DFT results

PBE0-D3(BJ) gives the gas-phase reaction MoO2HBr → MoO2 + HBr a transition-state imaginary wavenumber (magnitude) of 541 1/cm, an interatomic distance between molybdenum and hydrogen in the transition state, for the bond that breaks of 2.647 Å, an interatomic distance between molybdenum and bromine in the transition state, for the bond that breaks of 2.669 Å and a forming Br-H bond length in the transition state of 1.453 Å.

r2SCAN gives an O atom (bonded to 2 In and 1 Zn; 3.27 Å from the defect) at an O vacancy (charge 0; the missing O was bonded to 1 In, 1 Ga and 2 Zn; nearest metals Zn at 1.6 Å, Zn at 1.7 Å, In at 2.1 Å, Ga at 2.9 Å and Ga at 3.7 Å) in amorphous InGaZnO_x (In/Ga/Zn molar ratio 1/1/2) (remark: such values missed their lab check; a learned potential made the glass; includes a lasting rearrangement of the glass) an oxygen-17 quadrupolar coupling C_Q of 6.70 MHz and an EFG asymmetry parameter η of 0.24.

ωB97M-V with measured sublimation enthalpies predicts that the reaction Ru(CH2CHCHCH2)(PhEt)(g) + 4 NH3(g) → Ru(s) + PhEt(g) + 4 HCN(g) + 7 H2(g) (PhEt: ethylbenzene) (remark: this method missed its lab check) has a reaction enthalpy at 298 K of 5.65 eV.

r2SCAN predicts that a Ga atom (bonded to 4 O; 3.61 Å from the defect) at an O vacancy (charge +2; the missing O was bonded to 3 In; nearest metals In at 1.9 Å, In at 2.3 Å, In at 2.3 Å, Ga at 3.0 Å and Ga at 3.5 Å) in a-InGaZnO₄ cooled at a rate of 3 × 10¹² K/s (remark: not checked against measurements; a learned potential made the glass; without the cell's charged background, about 0.2 eV higher per unit of positive charge; with the core hole its sign may differ) has a ΔE_B(Ga 1s, initial state) with respect to the pristine-film Ga average of -0.26 eV and an initial-state ΔBE(Ga 1s) vs. the same atom without the defect of 0.14 eV.

HSE06-D3(BJ)//r2SCAN+rVV10 gives benzaldehyde adsorbed on a-SiO₂ (4.1 OH/nm²) (A = 1.45 nm² per cell) (remark: not checked against measurements; one patch of a glass that a learned potential made; the slab has a lower form) a molecular adsorption energy, E(surface + molecule) − E(surface) − E(molecule) of -1.42 eV.

r2SCAN predicts that a Ga atom (bonded to 4 O; 3.41 Å from the defect) at interstitial H (charge -1; as a hydroxyl; nearest metals In at 2.7 Å, In at 2.8 Å, In at 2.8 Å, Ga at 2.9 Å and Zn at 3.3 Å) in amorphous InGaZnO_x (In/Ga/Zn molar ratio 3/1/2) (remark: such values missed their lab check; a learned potential made the glass; it may ionize in a larger cell; metals trap two of the electrons, and in HSE06 such forms are almost never as stable as charge +1) has a NQCC C_Q for Ga-71 of -12.3 MHz and an EFG asymmetry parameter η of 0.57.

DD-r2SCAN gives the As_Si-Clᵢ complex in Si-I (most stable geometry for each charge state) a lowest principal elastic dipole moment at charge 0 (positive sign: defect expands the lattice) of 3.9 eV, a second-largest principal component of the elastic dipole tensor for charge state 0 (positive if the defect expands the lattice) of 5.5 eV and a maximum eigenvalue of the elastic dipole tensor P_ij for q = 0 (positive = expansive) of 30.4 eV.

TASK gives a Si dangling bond (backed by three Si, a model of the Pb1 centre) near the interface of SiO₂/Si(001) (model 3) (z = 1.1 Å into Si, with z = 0 at interface 1) (remark: one site in one model; shallow levels aren't counted) a stable charge state q for E_F = E_V (Si) of 0.00 e and a most stable charge state for a Fermi level at the Si conduction-band edge of -1 e.

PBE0-D3(BJ) gives the gas-phase reaction P(vinyl)3 → P(vinyl)2 + vinyl (remark: not checked against measurements) a reaction enthalpy for bond cleavage at 298 K of 297.0 kJ/mol and a ΔS(298 K, 1 bar) for the reaction of 179 J/(mol K).

LAK + Boltzmann transport with a constant mean free path gives PdSn₄ (Ccce) (structure optimized with r2SCAN, axes chosen so that b > a > c) (remark: not checked against measurements) a three-axis-averaged transverse orbital Δρ/ρ(0) at Bℓ = 100 T nm (ℓ the mean free path) of 6.0 %, a three-axis-averaged transverse orbital Δρ/ρ(0) at Bℓ = 1000 T nm (ℓ the mean free path) of 140 %, a three-axis-averaged longitudinal orbital magnetoresistance at Bλ = 100 T·nm of 2.3 % and a three-axis-averaged longitudinal orbital magnetoresistance at Bλ = 1000 T·nm of 30 %.

r2SCAN+rVV10 predicts that the reaction SiH2Cl* → SiH2* + Cl* (decomposition of an adsorbed fragment; the group's Cl moves to a surface Ge atom that is three or more bonds from its site, and its Si atom bonds to a surface Ge atom that is two bonds from its site) at the two atoms of one dimer (Ge-SiH2Cl and Sn-Cl) on (001)-(2×1) surface of Ge, clean away from the reaction site (A = 2.56 nm² per surface cell) (remark: a state with two lone dangling bonds may have a lower, spin-polarized form; other bonds change too) has a difference in zero-point energy between products and reactants (products minus reactants) of -0.02 eV.

r2SCAN+rVV10 predicts that NO adsorbate on the clean (111) surface of copper (molecular adsorption, coverage 1.14 nm⁻²) (remark: this method missed its lab check) has an adsorbate binding energy E_b (more negative = stronger binding) of -1.29 eV.

HSE06 (partly with r2SCAN force constants) + T-matrix and Boltzmann transport predicts that the Ta_Al defect in wurtzite AlN (defects of charge +2, no scattering by free electrons or holes, mean over crystal directions) (remark: the same calculation in r2SCAN missed its lab check on dopants that give free carriers; the defect's scattering is probably a little low) has a concentration of defects at which the phonon thermal conductivity at 300 K falls by 10% of 1.5e+18 cm⁻³ and a concentration of defects at which the phonon thermal conductivity at 300 K falls by 50% of 3.1e+19 cm⁻³.

PBEsol on rescaled r2SCAN geometries gives the Cu-S pair (Cu on Al's site and S off-centre on a vacant Al site) in Al (Fm-3m) (108-site supercell, 3.11 Å apart, on lattice sites 2.82 Å apart, sharing no host neighbours, S beside 3 Al) (remark: the same calculation in r2SCAN missed its lab check on indium's pairs in Cu and Ag; takes r2SCAN's k-mesh correction, which is too large for this functional; may include binding to the vacancy beside S; may not be converged with the k-mesh) an E_b (positive if bound) of 0.048 eV.

rev-vdW-DF2 gives MoF₂* dissociation to MoF* + F* at the (321) surface of molybdenum (remark: this method puts whole depositions too far uphill) a reaction energy at infinite separation of the adsorbed species of -0.66 eV.

rev-vdW-DF2 gives scission of RhF* into Rh* and F* on a RhAl(110) surface exposing both Al and Rh a Rh-F separation at the saddle point for the dissociating bond of 2.50 Å, a magnitude of the TS imaginary frequency with the slab atoms held fixed of 140 1/cm, a net adsorbate charge at the transition state from Bader analysis of -1.50 e and a ZPVE correction to the forward barrier height of -0.02 eV.

PBEsol ΔSCF on r2SCAN+rVV10 geometries predicts that a C atom (bonded to H, 2 C and Hf; one of 5 alike) of intact adsorbed HfCp(NMe2)3 on hydroxylated m-HfO₂(-111) slab with 2.3 singly coordinated and 2.3 bridge-bonded OH groups per nm² of surface (areal coverage of 0.76 per square nanometer) (remark: not checked against measurements) has a shift in carbon 1s binding energy from that of carbon bonded to H, 2 C and Hf in gaseous cyclopentadienyltris(dimethylamido)hafnium of 0.04 eV.

r2SCAN predicts that the Geᵢ defect in CoSi₂ (Fm-3m) (remark: not checked against measurements) has an E_f − E_f,min for Ge sites, Co-rich limit bounded by zero native defect formation energy of 3.50 eV, an E_f − E_f,min for Ge sites, Si-rich limit bounded by zero native defect formation energy of 3.24 eV and a formation energy relative to the most stable Ge site, at the midpoint of the chemical potential range of 3.26 eV.

HSE06 on r2SCAN geometries gives an In atom (bonded to 5 O at 2.07 to 2.32 Å) (the lower in coupling of 2 such) in a-In-Ga-O (cation ratio In:Ga = 3:1) (melt-quench model no. 4, without defects) (remark: such values missed their lab check, which had only other elements; a learned potential made the glass) a ¹¹⁵In NQCC (C_Q) of -220 MHz.

rev-vdW-DF2 on r2SCAN+rVV10 geometries predicts that one NO molecule in hydrogenated amorphous carbon (a-C:H) with 36% H (modelled as C96H54) (remark: not checked against measurements; the glass is a bond-switching model; the search can miss sites where the gas takes an electron or reacts) has a dissolution energy at the most favourable site (referenced to the free gas, negative for binding, 5-cell median) of -0.37 eV.

ωB97X-D3(BJ) gives gaseous BOCl2⁻ (singlet, anion of: dichlorooxoboron) a harmonic vibrational wavenumber (mode 1 of 6, in increasing order) of 250 1/cm, a harmonic vibrational wavenumber (mode 2 of 6, in increasing order) of 350 1/cm, a harmonic vibrational wavenumber (mode 3 of 6, in increasing order) of 486 1/cm, a harmonic vibrational wavenumber (mode 4 of 6, in increasing order) of 528 1/cm, a harmonic vibrational wavenumber (mode 5 of 6, in increasing order) of 657 1/cm and a harmonic vibrational wavenumber (mode 6 of 6, in increasing order) of 1684 1/cm.

transition-state theory on rev-vdW-DF2//r2SCAN+rVV10 predicts that the reaction [C5H7O2]* + CoCp2 → C5H5* + [C5H7O2]Co(C5H5)* (CoCp2 = bis(cyclopentadienyl)cobalt) at a full inhibitor layer of acetylacetone (enol) (bound by Hacac → C5H7O2* + ½ H2; 2.7 per nm²) on pristine Co(0001) (1.47 nm² periodic slab, gas held at 10 Pa) (remark: not checked against measurements; a structure isn't fully relaxed; from a constrained structure, not a true saddle; the final products' energy is unknown; with estimated vibrations) has a log10 of the site-normalised net rate (s⁻¹) at 150 °C, parallel reactions not considered of -39.0, a log10 of the site-normalised net rate (s⁻¹) at 250 °C, parallel reactions not considered of -31.8 and a log10 of the site-normalised net rate (s⁻¹) at 350 °C, parallel reactions not considered of -26.9.

HSE06 predicts that the As_Zr defect in polar orthorhombic ZrO₂ (remark: the host's gap may be too narrow; this method missed its lab check) has a (+/-) defect level above the top of the valence band of 2.54 eV and a (+/-) defect level below the bottom of the conduction band of 2.99 eV.

r2SCAN predicts that the Si_C defect in WC (P-6m2) has a Bader charge on Si of 0.31 e, a local magnetic moment on Si of 0.0 Bohr magnetons, a V_rel of 9.7 Å³, a nearest Si–W separation of 2.32 Å and a nearest Si–C separation of 2.85 Å.